Computed values

- Ta4VC5 (space group R-3m): PET-OMAD-S (machine-learned potential) bulk modulus 301 GPa
- ZnVO₂S (space group P4/mmm): MACE-MPA-0 (machine-learned potential) bulk modulus 106 GPa
- BaPt₂Se₃ (space group P4₁2₁2): SevenNet-l3i5 (machine-learned potential) bulk modulus 46 GPa
- alpha-quartz SiO2 (space group P3221): LDA bulk modulus 49 GPa [experimental value: bulk modulus = 37 GPa (α-quartz)]
- CuScGaO₄ (space group R3m): SevenNet-l3i5 (machine-learned potential) bulk modulus 165 GPa
- ZrNiSi2 (space group P4/mmm): MACE-MPA-0 (machine-learned potential) bulk modulus 162 GPa
- InAl2N2As (space group Imm2): PET-OMAD-S (machine-learned potential) bulk modulus 120 GPa
- BaSr₂Sn₃O₉ (space group Cmmm): MACE-MPA-0 (machine-learned potential) bulk modulus 137 GPa
- SbAlPAs (space group Pmm2): PBEsol bulk modulus 55 GPa
- Mg₃CdZn₂O₆ (space group Cm): MACE-MPA-0 (machine-learned potential) bulk modulus 112 GPa
- rock-salt zirconium mononitride (space group Fm3̄m): revPBE bulk modulus 242 GPa [experimental value: bulk modulus = 249 GPa (cubic rocksalt)]
- FeCoF₄ (space group Cmmm): PBE bulk modulus 102 GPa
- Cd7S6Se (space group R3m): PET-OMAD-S (machine-learned potential) bulk modulus 59 GPa
- Janus SnSSe (space group P3m1): optB88-vdW bulk modulus 34 GPa
- Sr₂SnPbO₆ (space group Fm3̄m): MACE-MPA-0+D3(BJ) (machine-learned potential) bulk modulus 135 GPa
- Sr₂Mg₃As₂O₂ (space group I4/mmm): MACE-MPA-0 (machine-learned potential) bulk modulus 68 GPa
- Co₂Ni₃Si₁₀ (space group I4/mmm): MACE-MPA-0 (machine-learned potential) bulk modulus 186 GPa
- HfNb₃N₄ (space group Imm2): PET-OMat-S (machine-learned potential) bulk modulus 305 GPa
- Fe₂PtNi (space group P4mm): MACE-MPA-0 (machine-learned potential) bulk modulus 202 GPa
- ordered Sn₀.₁₂₅Ge₀.₈₇₅ (space group P4̄3m), using the SnSi₇ cell parameters: MACE-MPA-0 (machine-learned potential) bulk modulus 110 GPa
- In₃PAs₂ (space group I4̄m2): GFN1-xTB (tight binding) bulk modulus 57 GPa
- ZnSiSb₂ (space group R3m): PBE bulk modulus 46 GPa
- Fe3CoMn3 (space group Cm): PET-OMat-S (machine-learned potential) bulk modulus 99 GPa
- LaPt₂GeSi (space group Pmm2): PET-MAD-S 1.6 (machine-learned potential) bulk modulus 121 GPa